HSE06 gives an O interstitial near the Al2O3/Al0.25Ga0.75N(0001) interface (4.8 Å into the Al0.25Ga0.75N from interface 1, the Ga face, (0001), of Al0.25Ga0.75N against Al2O3, bonded to 2 Al + 2 Ga at charge +2, bonded to 3 Al at charge -2) (remark: one site in one model; shallow levels aren't counted; includes a wider rearrangement of the stack; the defect moves or rebonds away from this site) a stable defect charge at EF − EV = 0, with EV that of Al0.25Ga0.75N of 2 e and a stable charge state at the CBM of Al0.25Ga0.75N of -2 e.
TASK predicts that interstitial H near SiO2 on polar Al0.25Ga0.75N faces (0.0 Å into the amorphous SiO2 from interface 2, the N face, (000-1), of Al0.25Ga0.75N against SiO2, bonded to 1 O at charge +1, bonded to 1 N at charge -1) (remark: one site in one model; shallow levels aren't counted; the H stays a proton, with its electrons on the stack's own atoms; its depth differs with its charge) has a stable defect charge at EF − EV = 0, with EV that of Al0.25Ga0.75N of 1 e and a stable charge state at the CBM of Al0.25Ga0.75N of -1 e.